Computed values

- ZrV$_2$B$_2$ [I4/mmm, no. 139]: r2SCAN cell volume per atom 11.6 Å³ per atom